Si(100)-(2×1), with one NH2 and one H on each dimer, and every NH2 on the same side of the row, methoxo(methyl)bis(methylcyclopentadienyl)hafnium adsorbed, 1.18 nm² cell
functional: optB88-vdW//r²SCAN+rVV10
remark: not checked against measurements; crowded by its periodic images
molecular E$_{ads}$, negative for exothermic adsorption: -1.02 eV

amorphous MoO3 with 4.1 OH per nm² (a model of molybdenum's native oxide), bis(ethylcyclopentadienyl)ruthenium adsorbed on a full inhibitor layer of (dimethylamino)trimethylsilane (bound by SiMe3(NMe2) + H* → SiC3H9* + C2H7N; 2.7 per nm²), less one molecule per cell,, 1.46 nm² cell
functional: HSE06-D3(BJ)//r²SCAN+rVV10
remark: not checked against measurements; one patch of a glass that a learned potential made
molecular E$_{ads}$, negative for exothermic adsorption: -1.09 eV

α-cristobalite SiO$_2$(101) with a surface Si-H density of 4.9 nm⁻², bis(cyclopentadienyl)ruthenium adsorbed, slab cell with a surface area of 1.63 nm²
functional: r²SCAN+rVV10
remark: not checked against measurements
molecular E$_{ads}$, negative for exothermic adsorption: -0.48 eV

clean CoSi$_2$(111) whose top three atomic planes are Si, Co and Si, in that order, tetrakis(dimethylamido)hafnium adsorbed on a full inhibitor layer of butanethiol (bound by BuSH → C4H9S* + H*; 3.6 per nm²), less one molecule per cell,, slab cell with a surface area of 1.10 nm²
functional: r²SCAN+rVV10
remark: not checked against measurements
molecular E$_{ads}$, negative for exothermic adsorption: -1.07 eV

a-InGaZnO$_4$ (6.9 OH/nm²), methoxo(methyl)bis(methylcyclopentadienyl)hafnium adsorbed, slab cell with a surface area of 1.16 nm²
functional: ωB97M-V//r²SCAN+rVV10
remark: not checked against measurements; one patch of a glass that a learned potential made; the slab has a lower form
molecular E$_{ads}$, negative for exothermic adsorption: -1.69 eV

bare c-TaN(100) (distorted), HfCl4 adsorbed on a full inhibitor layer of butylphosphonic acid (bound by BuPO3H2 → PC4H10O3* + ½ H2; 5.2 per nm²), slab cell with a surface area of 1.54 nm²
functional: r²SCAN+rVV10
remark: not checked against measurements; includes a change in the slab's buckling; the ideal slab's distortion is peculiar to this cell
molecular E$_{ads}$, negative for exothermic adsorption: -0.53 eV

pristine TiN(100), dicobalt hexacarbonyl tert-butylacetylene adsorbed, slab cell with a surface area of 1.16 nm²
functional: RPBE//r²SCAN+rVV10
remark: not checked against measurements; the adsorbed molecule has a nearly broken bond
molecular E$_{ads}$, negative for exothermic adsorption: 0.54 eV

a-HfO$_2$ (6.7 OH/nm²), tetraisopropoxohafnium adsorbed on a full inhibitor layer of aniline (bound by aniline + OH* → C6H6N* + H2O; 4.2 per nm²), slab cell with a surface area of 1.19 nm²
functional: ωB97M-V//r²SCAN+rVV10
remark: not checked against measurements; crowded by its periodic images; one patch of a glass that a learned potential made
molecular E$_{ads}$, negative for exothermic adsorption: -1.22 eV

amorphous Al2O3 with 7.2 OH per nm², carrying the product of O-H* + Ru(acac)2(CO)2 → O-Ru(acac)(CO)2* + Hacac, H2 adsorbed, 2.22 nm² cell
functional: ωB97M-V//r²SCAN+rVV10
remark: not checked against measurements; one patch of a glass that a learned potential made; the slab has a lower form
molecular E$_{ads}$, negative for exothermic adsorption: -0.91 eV

clean (0001) surface of ruthenium, H2 adsorbed on a full inhibitor layer of 1,3-dimethylimidazol-2-ylidene (bound by IMe → C5H7N2* + ½ H2; 3.8 per nm²), slab cell with a surface area of 1.57 nm²
functional: RPBE//r²SCAN+rVV10
remark: r2SCAN+rVV10 missed its lab check on layers' densities and losses
molecular E$_{ads}$, negative for exothermic adsorption: 0.01 eV

amorphous Si3N4 with 4.3 NH2 and 4.3 NH per nm², tetrakis(dimethylamido)hafnium adsorbed on a full inhibitor layer of benzoic acid (bound by PhCOOH + NH2* → C7H5O2* + NH3; 4.3 per nm²), 1.16 nm² cell
functional: HSE06-D3(BJ)//r²SCAN+rVV10
remark: not checked against measurements; one patch of a glass that a learned potential made; the slab has a lower form
molecular E$_{ads}$, negative for exothermic adsorption: -0.80 eV

Mo(110)-(2×1)-O (0.5 ML, threefold hollow sites), MoCl5 adsorbed on a full inhibitor layer of (dimethylamino)trimethylsilane (bound by SiMe3(NMe2) → SiC3H9* + C2H6N*; 1.1 per nm²), slab cell with a surface area of 1.82 nm²
functional: rev-vdW-DF2//r²SCAN+rVV10
remark: not checked against measurements
molecular E$_{ads}$, negative for exothermic adsorption: -2.32 eV

hydroxylated monoclinic ZrO2(-111), with 4.5 bridging OH per nm², carrying the product of O-H* + Ru(dmpd)2 → O-Ru(dmpd)* + Hdmpd, H2 adsorbed, slab cell with a surface area of 1.33 nm²
functional: optB88-vdW//r²SCAN+rVV10
remark: not checked against measurements; includes a rearrangement of the surface; the precursor's own reaction is doubtful
molecular E$_{ads}$, negative for exothermic adsorption: -0.27 eV

clean (111) surface of copper, HfCl4 adsorbed on a full inhibitor layer of butyltrihydroxysilane (bound by Si(nBu)(OH)3 → SiC4H11O3* + ½ H2; 5.4 per nm²), slab cell with a surface area of 1.48 nm²
functional: rev-vdW-DF2//r²SCAN+rVV10
remark: not checked against measurements; the reference layer relaxed to a lower form
molecular E$_{ads}$, negative for exothermic adsorption: -0.22 eV

W(110), with half a layer of O in threefold hollows (2×1), bis(ethylcyclopentadienyl)ruthenium adsorbed on a full inhibitor layer of aniline (bound by aniline → C6H6N* + ½ H2; 3.5 per nm²), 1.70 nm² cell
functional: rev-vdW-DF2//r²SCAN+rVV10
remark: not checked against measurements
molecular E$_{ads}$, negative for exothermic adsorption: -0.45 eV

native-oxide model for ruthenium consisting of a disordered RuO$_2$ layer on Ru(0001) with 3.8 OH per square nanometre, trichloro(cyclopentadienyl)hafnium adsorbed, slab cell with a surface area of 1.57 nm²
functional: optB88-vdW//r²SCAN+rVV10
remark: not checked against measurements; a structure isn't fully relaxed; includes a change of the surface's moments; its electronic state is in doubt; one patch of a glass that a learned potential made
molecular E$_{ads}$, negative for exothermic adsorption: -1.89 eV

wurtzite CoO(0001) with 5.7 bridging OH per nm² (a model of cobalt's native oxide), tetrakis(dimethylamido)hafnium adsorbed on a full inhibitor layer of (dimethylamino)trimethylsilane (bound by SiMe3(NMe2) + H* → SiC3H9* + C2H7N; 2.8 per nm²), less one molecule per cell,, 1.40 nm² cell
functional: HSE06-D3(BJ)//r²SCAN+rVV10
remark: not checked against measurements
molecular E$_{ads}$, negative for exothermic adsorption: -0.79 eV

pristine TiC(100), tetrakis(dimethylamido)hafnium adsorbed, slab cell with a surface area of 1.21 nm²
functional: rev-vdW-DF2//r²SCAN+rVV10
remark: not checked against measurements
molecular E$_{ads}$, negative for exothermic adsorption: -2.31 eV

Cu2O(100) with 5.6 bridging OH per nm² (a model of copper's native oxide), carrying the product of O-H* + Ru(EtCp)(NC4H4) → O-Ru(EtCp)* + pyrrole, H2 adsorbed, 1.43 nm² cell
functional: r²SCAN+rVV10
remark: not checked against measurements; the precursor's own reaction is doubtful
molecular E$_{ads}$, negative for exothermic adsorption: -0.12 eV

bare Pt(111), bis(acetylacetonato)dioxomolybdenum adsorbed, 1.67 nm² cell
functional: r²SCAN+rVV10
molecular E$_{ads}$, negative for exothermic adsorption: -2.63 eV

clean (111) surface of iridium, tetrakis(dimethylamido)hafnium adsorbed, slab cell with a surface area of 1.02 nm²
functional: optB88-vdW//r²SCAN+rVV10
remark: not checked against measurements
molecular E$_{ads}$, negative for exothermic adsorption: -3.51 eV

amorphous TiO2 with 4.1 OH per nm², tetrakis(dimethylamido)titanium adsorbed on a full inhibitor layer of acetylacetone (enol) (bound by Hacac + OH* → C5H7O2* + H2O; 2.0 per nm²), less one molecule per cell,, 1.46 nm² cell
functional: optB88-vdW//r²SCAN+rVV10
remark: not checked against measurements; one patch of a glass that a learned potential made
molecular E$_{ads}$, negative for exothermic adsorption: -1.16 eV